compound, symmetry, system, method, work function [eV]
GaCu2Ca2, Immm, (310) surface, r2SCAN, 3.28